Computed values

reaction Rh(CH2CHCHCH2)(Cp)* → Rh(CH2CHCHCH2)* + (Cp)* on Rh(111) precovered with 7.6 CO per nm², surface cell area 1.57 nm²
functional: harmonic transition-state theory on optB88-vdW//rev-vdW-DF2
remark: the same calculation in rev-vdW-DF2 missed its lab check on clean surfaces' barriers; an adsorbate's ring lies on the surface, and has nearly left its metal; may be too fast, as any rise to the separated fragments isn't counted
log10 of the forward rate coefficient in s⁻¹ at 200 °C: 13.0
log10 of the forward rate coefficient in s⁻¹ at 300 °C: 13.1
log10 of the forward rate coefficient in s⁻¹ at 400 °C: 13.1